Simulation summary

With DFT (r2SCAN), we obtain for ScO in Pmmn, No. 59 a magnetic moment of 0.00 Bohr magnetons per atom.
Calculations on ZrTaB4 in P6/mmm, No. 191 with DFT (r2SCAN) yield a magnetic moment of 0.00 Bohr magnetons per atom.
Calculations on Sn2SbTe in R-3m, No. 166 with rev-vdW-DF2 yield a magnetic moment of 0.00 Bohr magnetons per atom.
Calculations on SnGeSe3 in R3, No. 146 with HSE06+D3 yield a magnetic moment of 0.00 Bohr magnetons per atom.